Calculated properties

| Formula | System | Theory | Remark | Result |
|---|---|---|---|---|
| a-In–Ga–Zn–O with cation ratio In:Ga:Zn = 3:1:1 | O atom (bonded to 1 In, 1 Ga and 2 Zn at 1.87 to 2.27 Å), defect-free, quenched sample 5 | HSE06 on r²SCAN geometries | such values missed their lab check; a learned potential made the glass | oxygen-17 quadrupolar coupling C_Q 2.47 MHz |
| Ga-Zn-O in the amorphous phase (Ga:Zn at. ratio 5:1) | O atom (bonded to 3 Ga; 3.60 Å from the defect) at an O vacancy (charge 0; the missing O was bonded to 3 Ga; nearest metals Ga at 1.3 Å, Ga at 1.4 Å, Ga at 3.0 Å, Ga at 3.2 Å and Ga at 3.5 Å) | LAK on r²SCAN geometries | such values missed their lab check; a learned potential made the glass; includes a lasting rearrangement of the glass | oxygen-17 quadrupolar coupling C_Q 4.78 MHz |
| Ga-Zn-O in the amorphous phase (Ga:Zn at. ratio 2:1) | O atom (bonded to 2 Ga and 1 Zn; 2.86 Å from the defect) at an O vacancy with one H 3.4 Å away (charge +1; as H on metal; the missing O was bonded to 2 Ga and 1 Zn; the metals nearest to the vacant site are Ga at 1.7 Å, Ga at 2.0 Å, Zn at 2.1 Å, Ga at 3.3 Å and Zn at 3.4 Å) | HSE06 on r²SCAN geometries | such values missed their lab check; a learned potential made the glass; the sign means little, as η is near 1 | oxygen-17 quadrupolar coupling C_Q -4.59 MHz |
| amorphous In-Ga-Zn oxide (In:Ga:Zn = 3:1:2) | O atom (neighbours Ga at 1.85 Å (which has 4 O), Zn at 1.96 Å (3 O), In at 2.06 Å (5 O), Zn at 2.43 Å (6 O); 2.9 Å from the defect) at an O vacancy holding two H (charge 0; as two H on metals; the missing O was bonded to 1 In and 2 Zn; nearest metals Zn at 2.0 Å, In at 2.0 Å, Zn at 2.3 Å, In at 3.2 Å and Ga at 3.5 Å) | HSE06 on r²SCAN geometries | such values missed their lab check; a learned potential made the glass; the sign means little, as η is near 1 | oxygen-17 quadrupolar coupling C_Q 3.55 MHz; electric field gradient asymmetry parameter 0.86 |
| In-Zn-O in the amorphous phase (In:Zn at. ratio 5:1) | O atom (bonded to 2 In and 2 Zn; 3.04 Å from the defect) at an O vacancy (charge +2; the missing O was bonded to 2 In and 1 Zn; nearest metals Zn at 2.1 Å, In at 2.5 Å, In at 2.5 Å, Zn at 2.6 Å and In at 3.4 Å) | r2SCAN | such values missed their lab check; a learned potential made the glass | oxygen-17 quadrupolar coupling C_Q -3.15 MHz; electric field gradient asymmetry parameter 0.72 |
| Ga-Zn-O in the amorphous phase (Ga:Zn at. ratio 1:1) | O atom (bonded to 1 Ga and 3 Zn; to 1 Ga and 2 Zn without the defect; 1.92 Å from the defect) at an O vacancy holding one H (charge -1; as H on metal; the missing O was bonded to 1 Ga and 3 Zn; nearest metals Zn at 1.7 Å, Zn at 1.9 Å, Ga at 2.2 Å, Zn at 2.6 Å and Ga at 3.2 Å) | LAK on r²SCAN geometries | such values missed their lab check; a learned potential made the glass; metals trap two of the electrons | oxygen-17 quadrupolar coupling C_Q -3.42 MHz |
| Ga-Zn-O in the amorphous phase (Ga:Zn at. ratio 1:5) | O atom (bonded to 4 Zn; 3.46 Å from the defect) at an O vacancy (charge +2; the missing O was bonded to 4 Zn; nearest metals Zn at 1.6 Å, Zn at 1.9 Å, Zn at 2.2 Å, Zn at 2.5 Å and Zn at 3.1 Å) | HSE06 on r²SCAN geometries | such values missed their lab check; a learned potential made the glass; includes a lasting rearrangement of the glass | oxygen-17 quadrupolar coupling C_Q -2.26 MHz |
| amorphous In-Ga oxide (In:Ga = 1:1) | O atom (bonded to 1 In and 2 Ga at 1.86 to 2.08 Å), defect-free, quenched sample 8 | r2SCAN | such values missed their lab check; a learned potential made the glass | oxygen-17 quadrupolar coupling C_Q 4.63 MHz; electric field gradient asymmetry parameter 0.86 |
| amorphous In-Ga-Zn oxide (In:Ga:Zn = 1:1:4) | O atom (bonded to 1 In and 3 Zn; 2.87 Å from the defect) at interstitial H (charge -1; as a hydroxyl; nearest metals Zn at 2.5 Å, Zn at 2.7 Å, Zn at 2.8 Å, Zn at 2.8 Å and Ga at 3.0 Å) | LAK on r²SCAN geometries | such values missed their lab check; a learned potential made the glass; metals trap two of the electrons, and in HSE06 such forms are almost never as stable as charge +1 | oxygen-17 quadrupolar coupling C_Q -1.85 MHz |
| amorphous InGaZnO4 of low density (5.24 g/cm³) | O atom (bonded to 1 In, 1 Ga and 2 Zn; 3.17 Å from the defect) at an O vacancy with one H 4.2 Å away (charge -1; as H on metal; the missing O was bonded to 2 In and 1 Zn; the metals nearest to the vacant site are In at 1.6 Å, In at 1.8 Å, Zn at 2.2 Å, Zn at 2.6 Å and In at 3.4 Å) | r2SCAN | such values missed their lab check; a learned potential made the glass; metals trap two of the electrons, and in HSE06 such forms are almost never as stable as charge +1 | oxygen-17 quadrupolar coupling C_Q 3.12 MHz; electric field gradient asymmetry parameter 0.55 |
| Ga-Zn-O in the amorphous phase (Ga:Zn at. ratio 1:2) | O atom (bonded to 1 Ga and 3 Zn at 1.84 to 2.08 Å), defect-free, quenched sample 3 | HSE06 on r²SCAN geometries | such values missed their lab check; a learned potential made the glass | oxygen-17 quadrupolar coupling C_Q -3.49 MHz |
| In-Zn-O in the amorphous phase (In:Zn at. ratio 2:1) | O atom (bonded to 3 In and 1 Zn; 2.97 Å from the defect) at an O vacancy holding one H (charge -1; as H on metal; the missing O was bonded to 3 In and 1 Zn; nearest metals In at 1.9 Å, In at 2.1 Å, In at 2.6 Å, Zn at 2.7 Å and In at 2.9 Å) | r2SCAN | such values missed their lab check; a learned potential made the glass; it may ionize in a larger cell; metals trap two of the electrons, and in HSE06 such forms are almost never as stable as charge +1; the sign means little, as η is near 1 | oxygen-17 quadrupolar coupling C_Q -3.15 MHz; electric field gradient asymmetry parameter 0.91 |
| In-Ga-O in the amorphous phase (In:Ga at. ratio 2:1) | O atom (bonded to 1 In and 2 Ga; to 2 In and 2 Ga without the defect; 2.91 Å from the defect) at an O vacancy (charge 0; the missing O was bonded to 2 In and 2 Ga; nearest metals In at 1.8 Å, Ga at 1.8 Å, In at 2.1 Å, Ga at 2.3 Å and Ga at 3.7 Å) | HSE06 on r²SCAN geometries | such values missed their lab check; a learned potential made the glass | oxygen-17 quadrupolar coupling C_Q -3.78 MHz |
| amorphous In-Ga-Zn oxide (In:Ga:Zn = 3:2:1) | O atom (bonded to 3 In at 2.11 to 2.15 Å), defect-free, quenched sample 3 | HSE06 on r²SCAN geometries | such values missed their lab check; a learned potential made the glass | oxygen-17 quadrupolar coupling C_Q 5.45 MHz |
| In-Ga-O in the amorphous phase (In:Ga at. ratio 3:1) | O atom (bonded to 3 In at 2.04 to 2.15 Å) (the higher in coupling of 2 such), defect-free, quenched sample 6 | r2SCAN | such values missed their lab check; a learned potential made the glass | oxygen-17 quadrupolar coupling C_Q 5.80 MHz; electric field gradient asymmetry parameter 0.34 |
| In-Zn-O in the amorphous phase (In:Zn at. ratio 1:2) | O atom (bonded to 4 Zn; 2.83 Å from the defect) at an O vacancy holding one H (charge -1; as H on metal; the missing O was bonded to 4 Zn; nearest metals Zn at 1.7 Å, Zn at 1.7 Å, Zn at 1.9 Å, Zn at 2.3 Å and Zn at 3.2 Å) | r2SCAN | such values missed their lab check; a learned potential made the glass; it may ionize in a larger cell; metals trap two of the electrons, and in HSE06 such forms are almost never as stable as charge +1 | oxygen-17 quadrupolar coupling C_Q 4.75 MHz; electric field gradient asymmetry parameter 0.55 |
| amorphous In-Ga-Zn oxide (In:Ga:Zn = 1:2:1) | O atom (bonded to 1 In, 1 Ga and 1 Zn at 1.85 to 2.27 Å), defect-free, quenched sample 6 | HSE06 on r²SCAN geometries | such values missed their lab check; a learned potential made the glass | oxygen-17 quadrupolar coupling C_Q 5.54 MHz |
| a-In–Ga–Zn–O with cation ratio In:Ga:Zn = 2:3:1 | O atom (bonded to 2 Ga and 1 Zn; 3.40 Å from the defect) at an O vacancy (charge 0; the missing O was bonded to 3 In and 1 Ga; nearest metals In at 1.7 Å, In at 2.3 Å, Ga at 2.5 Å, Ga at 2.8 Å and In at 2.8 Å) | LAK on r²SCAN geometries | such values missed their lab check; a learned potential made the glass | oxygen-17 quadrupolar coupling C_Q 5.05 MHz |
| In-Ga-O in the amorphous phase (In:Ga at. ratio 1:5) | O atom (bonded to 3 Ga; 3.08 Å from the defect) at an O vacancy (charge 0; the missing O was bonded to 3 Ga; nearest metals Ga at 1.4 Å, Ga at 1.8 Å, Ga at 2.2 Å, Ga at 3.4 Å and Ga at 3.4 Å) | LAK on r²SCAN geometries | such values missed their lab check; a learned potential made the glass | oxygen-17 quadrupolar coupling C_Q 6.00 MHz |
| a-In–Ga–Zn–O with cation ratio In:Ga:Zn = 1:4:1 | O atom (bonded to 3 Ga; 2.92 Å from the defect) at an O vacancy holding two H (charge +2; as one H on metal and a hydroxyl; the missing O was bonded to 1 In, 1 Ga and 1 Zn; nearest metals Ga at 2.1 Å, Zn at 2.2 Å, In at 2.7 Å, Ga at 2.8 Å and Zn at 3.1 Å) | r2SCAN | such values missed their lab check; a learned potential made the glass; the sign means little, as η is near 1 | oxygen-17 quadrupolar coupling C_Q 3.77 MHz; electric field gradient asymmetry parameter 0.90 |
| a-In–Ga–Zn–O with cation ratio In:Ga:Zn = 2:1:3 | O atom (bonded to 4 In; 3.92 Å from the defect) at an O vacancy (charge +2; the missing O was bonded to 2 In and 1 Zn; nearest metals Zn at 2.1 Å, In at 2.4 Å, In at 2.8 Å, Zn at 3.1 Å and Zn at 3.1 Å) | HSE06 on r²SCAN geometries | such values missed their lab check; a learned potential made the glass; includes a lasting rearrangement of the glass | oxygen-17 quadrupolar coupling C_Q -1.57 MHz |
| amorphous In2O3 | O atom (neighbours In at 2.08 Å (which has 5 O), In at 2.12 Å (3 O), In at 2.15 Å (6 O); 2.79 Å from the defect) at an O vacancy (charge 0; the missing O was bonded to 3 In; nearest metals In at 1.8 Å, In at 2.0 Å, In at 2.6 Å, In at 3.5 Å and In at 3.8 Å) | HSE06 on r²SCAN geometries | such values missed their lab check; a learned potential made the glass; the structure isn't a minimum in HSE06 | oxygen-17 quadrupolar coupling C_Q 5.16 MHz; electric field gradient asymmetry parameter 0.31 |
| In-Ga-O in the amorphous phase (In:Ga at. ratio 1:2) | O atom (bonded to 1 In and 2 Ga; 3.46 Å from the defect) at an O vacancy holding two H (charge +2; as one H on metal and a hydroxyl; the missing O was bonded to 3 Ga; nearest metals Ga at 1.8 Å, Ga at 2.3 Å, Ga at 2.7 Å, Ga at 3.0 Å and Ga at 3.0 Å) | HSE06 on r²SCAN geometries | such values missed their lab check; a learned potential made the glass | oxygen-17 quadrupolar coupling C_Q 4.46 MHz |
| a-In–Ga–Zn–O with cation ratio In:Ga:Zn = 10:1:1 | O atom (bonded to 2 In and 1 Ga; 2.68 Å from the defect) at interstitial H (charge -1; as H on metal; nearest metals In at 1.8 Å, Zn at 2.7 Å, In at 2.9 Å, In at 3.3 Å and Ga at 3.3 Å) | LAK on r²SCAN geometries | such values missed their lab check; a learned potential made the glass; the structure isn't a minimum in HSE06; usually not the lowest form at this charge | oxygen-17 quadrupolar coupling C_Q 3.45 MHz |